BaAg₃Al₅ (space group Cmcm, orthorhombic)
functional: r2SCAN with the coupling to phonons
electronic specific heat coefficient γ calculated with r2SCAN: 9.91 mJ/(mol K²)

TaV2C (space group Cmcm)
functional: r2SCAN with the coupling to phonons
electronic specific heat coefficient γ calculated with r2SCAN: 4.22 mJ/(mol K²)

La₃B₂N₄ (space group Immm, orthorhombic)
functional: r2SCAN with the coupling to phonons
electronic specific heat coefficient γ calculated with r2SCAN: 2.97 mJ/(mol K²)

InZr₃N₂ (space group P6₃/mmc, hexagonal)
functional: r2SCAN with the coupling to phonons
electronic specific heat coefficient γ calculated with r2SCAN: 11.96 mJ/(mol K²)

Sc2SbO (space group Pmmn)
functional: r2SCAN with the coupling to phonons
electronic specific heat coefficient γ calculated with r2SCAN: 5.16 mJ/(mol K²)

TiCu₄Ag (space group F4̄3m, cubic)
functional: r2SCAN with the coupling to phonons
electronic specific heat coefficient γ calculated with r2SCAN: 21.07 mJ/(mol K²)

alpha-MgPd₃ (space group I4/mmm, tetragonal)
functional: r2SCAN with the coupling to phonons
electronic specific heat coefficient γ calculated with r2SCAN: 14.02 mJ/(mol K²)

Sc6As5Se (space group C2/m)
functional: r2SCAN with the coupling to phonons
electronic specific heat coefficient γ calculated with r2SCAN: 5.99 mJ/(mol K²)

MgPd₂ (space group Pnma, orthorhombic)
functional: r2SCAN with the coupling to phonons
electronic specific heat coefficient γ calculated with r2SCAN: 1.55 mJ/(mol K²)

Ti₄WC₅ (space group R3̄m, rhombohedral)
functional: r2SCAN with the coupling to phonons
electronic specific heat coefficient γ calculated with r2SCAN: 7.31 mJ/(mol K²)

Hf₃ZrN₂ (space group Pm, monoclinic)
functional: r2SCAN with the coupling to phonons
electronic specific heat coefficient γ calculated with r2SCAN: 8.22 mJ/(mol K²)

Zr₂Sb (space group I4/mmm, tetragonal)
functional: r2SCAN with the coupling to phonons
electronic specific heat coefficient γ calculated with r2SCAN: 5.81 mJ/(mol K²)

TmRuZn (space group Pnma, orthorhombic)
functional: r2SCAN with the coupling to phonons
electronic specific heat coefficient γ calculated with r2SCAN: 4.56 mJ/(mol K²)

Pr₇Pt₃ (space group P6₃mc, hexagonal)
functional: r2SCAN with the coupling to phonons
electronic specific heat coefficient γ calculated with r2SCAN: 33.52 mJ/(mol K²)

TiAs₂ (space group Pnnm, orthorhombic)
functional: r2SCAN with the coupling to phonons
electronic specific heat coefficient γ calculated with r2SCAN: 1.27 mJ/(mol K²)

Heusler ScCu₂In
functional: r2SCAN with the coupling to phonons
electronic specific heat coefficient γ calculated with r2SCAN: 4.73 mJ/(mol K²)

ScZr₃ (space group P6₃/mmc, hexagonal)
functional: r2SCAN with the coupling to phonons
electronic specific heat coefficient γ calculated with r2SCAN: 10.52 mJ/(mol K²)

Sc₃CO₂ (space group Immm, orthorhombic)
functional: r2SCAN with the coupling to phonons
electronic specific heat coefficient γ calculated with r2SCAN: 3.98 mJ/(mol K²)

TmZr₂Pb (space group Cmcm, orthorhombic)
functional: r2SCAN with the coupling to phonons
electronic specific heat coefficient γ calculated with r2SCAN: 3.60 mJ/(mol K²)

Cu₃SeBr₂ (space group Imm2, orthorhombic)
functional: r2SCAN with the coupling to phonons
electronic specific heat coefficient γ calculated with r2SCAN: 9.36 mJ/(mol K²)

ErTl (space group Cmcm)
functional: r2SCAN with the coupling to phonons
electronic specific heat coefficient γ calculated with r2SCAN: 4.74 mJ/(mol K²)

Hf₅ZrC₄ (space group C2/m, monoclinic)
functional: r2SCAN with the coupling to phonons
electronic specific heat coefficient γ calculated with r2SCAN: 42.13 mJ/(mol K²)

Pd₅B₂ (space group C2/c, monoclinic)
functional: r2SCAN with the coupling to phonons
electronic specific heat coefficient γ calculated with r2SCAN: 6.43 mJ/(mol K²)

TiTa₂Mo (space group Immm, orthorhombic)
functional: r2SCAN with the coupling to phonons
electronic specific heat coefficient γ calculated with r2SCAN: 15.69 mJ/(mol K²)